First-principles data

| formula | space group | case | method | defect formation energy E_f (EF at midgap, most favorable chemical potentials) [eV] |
|---|---|---|---|---|
| ordered Sn₀.₇₅Ge₀.₂₅O₂ | Immm, orthorhombic | Ga dopant on a Sn site (Ga_Sn) | the study of a defect (r2SCAN, against HSE06's band edges, with one trapped carrier's self-interaction removed) | 1.25 |